Computed values

Formula, Space group, Theory, Remark, top zone-centre optical mode [cm⁻¹]
Al4As3Sb, Pmm2, GFN1-xTB (tight binding), without LO-TO splitting, 358